Computed values

| compound | space group | system | method | remark | result |
|---|---|---|---|---|---|
| Tb4PtGa12 | Im-3m, cubic | - | r²SCAN | - | second-highest principal plasma energy divided by the highest 1; solar absorptance of a flat surface 35 %; visible light transmittance of a film 10 nm thick 16 %; localized surface plasmon resonance quality factor −ε1/ε2 at 300 nm 0.519; reflectance at 300 nm 56 %; absolute reflectance anisotropy between polarizations at 300 nm 0 points |
| MnSnO4 | I4_1md, tetragonal | - | r²SCAN | - | enthalpy of formation -1.9 eV per atom |
| Al2SiSe | I-42d | - | HSE06+D3 | - | calculated Eg^dir 1.90 eV; calculated band gap with SOC 1.70 eV; D_calc 2.96 g/cm3; formation energy ΔEcp relative to the most competing phases 102 meV atom⁻¹ |
| rock-salt yttrium monotelluride | Fm-3m, cubic | - | r2SCAN+rVV10 | - | D_calc 6.20 g/cm3; formation energy ΔEcp relative to the most competing phases 35 meV atom⁻¹; cohesive energy (E_coh) 4.95 eV per atom; total density of states (TDOS) at EF 0.56 per eV per atom |
| YAgSb2 | P4/nmm | - | r²SCAN | - | transport spin polarisation Pt (negative for minority spin) 0.00 %; minimum directional plasma frequency 1.93 eV; maximum plasma frequency over all directions 5.33 eV; product of bulk resistivity and electron mean free path 23.6 10⁻¹⁶ Ω m²; product of bulk resistivity and mean free path along the most favourable axis 17.6 10⁻¹⁶ Ω m²; resistivity–mean free path product along the least favorable axis 75.7 10⁻¹⁶ Ω m² |
| ScHf5Si4 | P4/m, tetragonal | (100) slab | r²SCAN | - | γ_surf 1.9 J m-2 |
| Hf2TiCo2Si3 | Cmcm, orthorhombic | - | r²SCAN | - | atomic volume 15 A^3/atom |
| α-quartz-type gallium(III) arsenate | P3_121, trigonal | - | r²SCAN | - | lattice contribution to the thermal conductivity along a at 300 K (Boltzmann transport, r2SCAN functional) 3.32 W/mK; lattice thermal conductivity along the b axis at 300 K (BTE, r2SCAN) 3.32 W/mK; phonon thermal conductivity along the c axis at 300 K from r2SCAN Boltzmann transport calculations 5.96 W/mK; thermal-conductivity-weighted median phonon mean free path at 300 K from r2SCAN BTE calculations 35.7 nm; average LTC at 300 K excluding isotope scattering, from r2SCAN Boltzmann transport calculations 4.21 W/mK; four-phonon (4ph) share of scattering among the phonons responsible for heat transport at 300 K from the Peierls–Boltzmann equation in r2SCAN 26.9 % |
| V2Si | Pnma | - | r²SCAN | - | redness minus yellowness (a* − b*) -2.4 |
| LaBiO3 | R3c, rhombohedral | - | HSE06, with r2SCAN's spin-orbit correction | - | calculated absorber energy bandgap (Eg) in the photodiode 3.93 eV |
| Mg2NbN3 | Cmc2_1, orthorhombic | - | r²SCAN | without LO-TO splitting | ω_max(Γ) 833 cm-1 |
| Ni6AlSi | P4/mmm | - | r²SCAN | - | bandwidth of hyperbolic dispersion 0.00 eV; C* 2; L* 86; CIELAB red–green component -1; b* (yellowness/blueness) 2.3; plasma energy (minimum over polarisation directions) 2.83 eV |